Computed values

nickel gallium silicide Ni₄GaSi₇ (space group P4̄3m, cubic), (111) slab, non-spin-polarized; GGA-PBEsol; γ_surf: 1.27 J m-2
AgPbZn₂(AsO₄)₃(311̄) slab (space group C2/c, monoclinic); r²SCAN (remark: may be polar); γ_surf: 0.59 J m-2